Calculated properties

otherwise H-covered Si(001) with a (2×1) reconstruction, reaction Ge2H6(g) → GeH3* + GeH3* (dissociative adsorption) at neighbouring atoms of two dimers in one row (bare Si and bare Si), 2.36 nm² supercell; transition-state theory on rev-vdW-DF2//r2SCAN+rVV10 (remark: r2SCAN+rVV10 missed its lab check on barriers; a lower path may exist); log10(k/s⁻¹) from the adsorbed state at 800 °C: 10.4; log10(k/s⁻¹) from the adsorbed state at 1000 °C: 10.6